First-principles data

[HSE] Al4Cu2Ir (Cmmm): calculated band gap = 0.00 eV